Calculated properties

Calculations on Ga on the As site next to As on the Ga site (Ga_As–As_Ga) in gallium monoarsenide (charge -1, spin 1/2, about C3v symmetry, nucleus: As with 4 Ga at 2.45 to 2.46 Å, 3.93 Å from the atom with the most spin, mean of 6 alike) with HSE06 hybrid DFT (remark: this charge is never the stable one; the isotropic part lacks core polarization; in a test radical the isotropic part was over 25% off the all-electron value) yield a ⁷⁵As hyperfine principal component A_1 (ordered by increasing magnitude) of 63.1 MHz, an arsenic-75 hyperfine tensor eigenvalue with the middle absolute value of 65.0 MHz and a largest-magnitude principal value of the ⁷⁵As hyperfine tensor of 74.5 MHz.
With HSE06 ΔSCF on r²SCAN+rVV10 geometries, we obtain for an N atom (in C10H30N5Ta; bonded to 2 C and Ta; one of 3 alike) of reacted Ta(NMe2)5 (split into C8H24N4Ta (on Hf and O) and C2H6N (on Hf)) on clean monoclinic HfO2(001) surface (0.95 nm⁻² coverage) (remark: its lab check passed, but had no case like this; the surface is metastable, as it has a lower form; includes a rearrangement of the slab; other products may be lower) a BE(N 1s) relative to E_vac of the surface prior to adsorption (single-line experimental calibration) of 403.42 eV.
Calculations on the reaction O-H* + GaEt3 → O-GaEt2* + C2H6 (first ligand exchange) on amorphous InGaZnO4 with 6.9 OH per nm² (1.16 nm² cell) with RPBE//r²SCAN+rVV10 (remark: not checked against measurements; one patch of a glass that a learned potential made) yield an energy change on reactant adsorption (adsorbed minus separated) of 0.15 eV, an overall reaction energy ΔE (isolated reactants → isolated products) of -1.34 eV, an E(separated products) − E(separated reactants) at the best site found of -1.31 eV, a ΔE (separated reactants → adsorbed products, before desorption) of -0.97 eV and a desorption energy of the gaseous byproduct of -0.37 eV.
Calculations on the gas-phase oxidative addition Rh(C2H4)2(acac) + H2S → RhH(C2H4)2(acac)(SH) (acac: acetylacetonate) with transition-state theory with Eckart tunneling on ωB97M-V//ωB97X-D3(BJ) (remark: this method missed its lab check on rates; may be far slower at low pressure) yield a log10 of the fraction of collisions leading to reaction at 100 °C (high-pressure limit) of -13.3, a log10 of the fraction of collisions leading to reaction at 200 °C (high-pressure limit) of -11.3, a log10 of the fraction of collisions leading to reaction at 300 °C (high-pressure limit) of -10.0 and a log10 of the fraction of collisions leading to reaction at 400 °C (high-pressure limit) of -9.0.
With r²SCAN with HSE06 band edges, we obtain for O substituting for P (O_P) in indium aluminum phosphide (InAl3P4) (P-43m, cubic) (ordered phase of the alloy) (remark: the host's gap may be too narrow; this method missed its lab check) a (+/-) charge transition level above the VBM of 1.48 eV and a (+/-) charge transition level below the CBM of 0.92 eV.
With r²SCAN+rVV10, we obtain for one Cs atom on a free-standing octahedral (1T) ZrS2 monolayer missing one S atom from its upper face (remark: this method missed its lab check; a site away from the opening is lower) a binding strength at the deepest site, measured from the isolated atom (positive if bound) of 3.01 eV, a lowest-energy-site energy with respect to bulk cesium of -2.23 eV and an energy relative to an adatom on the pristine sheet at its deepest site of 0.20 eV.
Calculations on an O atom (in C4H8O; bonded to C, and to Si of the surface) of reacted butanal (turned into C5H11O (with CH3 from the slab, on Si)) on amorphous SiO2 with surface densities of 2.1 OSi(CH3)3 and 2.1 OH per nm² (0.69 nm⁻² coverage) with r²SCAN ΔSCF on r²SCAN+rVV10 geometries (remark: its lab check passed, but had no case like this; one small patch, and a learned potential made the glass; the surface is metastable, as it has a lower form; other products may be lower) yield a BE(O 1s) relative to E_vac of the surface prior to adsorption (single-line experimental calibration) of 536.54 eV, an oxygen 1s core-electron binding energy shift (ΔCEBE) from the same level in the substrate of -1.04 eV, an initial-state O 1s chemical shift referenced to the substrate signal of -0.94 eV and a final-state term of ΔE_B(O 1s) relative to the substrate peak of -0.10 eV.
With r²SCAN+rVV10, we obtain for an adsorbed Mn monomer on Ta(110) stretched biaxially by 1.5% (remark: not checked against measurements) a lowest hopping diffusion barrier of 0.332 eV.
With r²SCAN+rVV10, we obtain for the reaction Mg-O + HCl → Mg-Cl + H-O of one molecule with one Mg-O bond in MgSiO3 (amorphous) (one typical reaction site, bond length 1.92 Å, first shell of the attacked Mg: 6 O, of the leaving O: 1 Si and 2 Mg at 127° and 128° to the bond) (remark: this method missed its lab check on reaction energies; a learned potential made the glass; other bonds change too; the search is unsure in glasses with a metal; the molecule falls apart with no barrier; includes a lasting rearrangement of the glass) a Gibbs energy of reaction Δ_rG (25 °C, all partial pressures 1 bar) of 0.55 eV, a Gibbs energy of reaction Δ_rG (400 °C, all partial pressures 1 bar) of 1.13 eV and a Gibbs energy of reaction Δ_rG (900 °C, all partial pressures 1 bar) of 1.89 eV.
Calculations on Sr substituting for Hf next to Sc substituting for Hf (Sr_Hf–Sc_Hf) in hafnium zirconate (Pc, monoclinic) (spin-1/2 center of approximate C1 symmetry in the 0 charge state, polar o-phase, Hf and Zr ordered on alternate (001) planes) with DD-PBE0 on HSE06 geometries (remark: a lower, rearranged state exists) yield a net unpaired spin on all hafnium atoms combined of -0.02 electrons, a net unpaired spin on all oxygen atoms combined of 1.00 electrons, a net unpaired spin on all scandium atoms combined of 0.00 electrons, a net unpaired spin on all strontium atoms combined of 0.02 electrons and a net unpaired spin on all zirconium atoms combined of -0.01 electrons.
With r²SCAN+rVV10//rev-vdW-DF2, we obtain for scission of surface-bound Ti(C6H6)2 into surface-bound Ti(C6H6) and C6H6 on the N/Ti termination of TiN(100) (remark: this method puts whole depositions too far uphill) a reaction energy with each species adsorbed separately of 0.23 eV.
With HSE06 hybrid DFT, we obtain for an O vacancy with added F near the interface of orthorhombic Hf0.5Zr0.5O2(100) on amorphous SiO2 (1.8 Å into the orthorhombic Hf0.5Zr0.5O2 from interface 2) (remark: one site in one model; shallow levels aren't counted) a stable charge across the gap of orthorhombic Hf0.5Zr0.5O2 of 1 e.
Calculations on an O atom (bonded to 2 In and 2 Zn; 3.59 Å from the defect) at an O vacancy holding one H (charge +1; as H on metal; the missing O was bonded to 1 In and 3 Zn; nearest metals In at 2.0 Å, Zn at 2.1 Å, Zn at 2.3 Å, Zn at 3.1 Å and Zn at 3.2 Å) in amorphous indium zinc oxide with an atomic In:Zn ratio of 1:5 with r2SCAN meta-GGA (remark: not checked against measurements; a learned potential made the glass; without the cell's charged background, about 0.2 eV higher per unit of positive charge; with the core hole its sign may differ) yield an initial-state O 1s core-level binding energy shift relative to the O average in the defect-free film of -0.08 eV and an initial-state chemical shift of the O 1s XPS binding energy from the same atom's defect-free value of -0.10 eV.
With RPBE on r²SCAN geometries, we obtain for Na at an Ti site in a-TiB2 (averaged over sites) (remark: not checked against measurements; a learned potential made the glass; sites were chosen for an easy hop of the host's atom) an attractive interaction energy with a neighbouring Ti vacancy (negative if repulsive) of 0.23 eV.
Calculations on Na substituting for Zn at the Se core of a 30° Shockley partial in zinc monoselenide (F-43m, cubic) (dislocation with b = 1/6⟨112⟩ and u = ⟨110⟩ on the (111) slip plane, lowest-energy core found, one defect per 16.0 Å of dislocation) with r2SCAN meta-GGA yield a distance between Na and its closest neighboring atom at the core, charge +1 of 2.69 angstrom, a Löwdin charge on Na at the dislocation core in charge state +1 of 0.63 e, a distance r from the core center, most stable site, charge state +1 of 0.4 angstrom and a ΔV/V (Voronoi) of its most favorable site in the clean core (q = +1) of -2.2 %.
Calculations on the removal of one surface atom as CH2(g) on H-saturated diamond(100)-(2×1) (one H per dimer atom) bearing 4.0 adsorbed HCl per nm² (A = 1.01 nm² per surface cell) with HSE06//r²SCAN+rVV10 (remark: not checked against measurements; a rebuilt layer, which a real surface needn't reach; an upper bound) yield an energy cost of removal at the easiest site found, with any ligands abstracted from the surface of 6.23 eV.